VMoNi₈ [P4/m, #83]
functional: r²SCAN
lattice constant a: 5.631 Å
c: 3.486 Å
volumetric mass density: 9.259 g/cm³
mean distance to the closest neighbouring atom: 2.474 Å

Ce₂SeH₄ [R-3m, #166]
functional: MGGAC
density of electronic states g(E) within roughly 0.2 eV on either side of the Fermi level: 1.670 states/eV per atom
spin polarisation in the vicinity of the Fermi level: 100 %
largest single-site spin moment (m_max): 0.967 Bohr magnetons

NbMoSi₃C₅ [R3m, #160]
functional: SCAN+rVV10
density of electronic states g(E) within roughly 0.2 eV on either side of the Fermi level: 0.373 states/eV per atom

CHBr₃ [P6₃, #173], under 8 GPa
functional: r²SCAN+D3(BJ)
V/N: 17.6 Å3/atom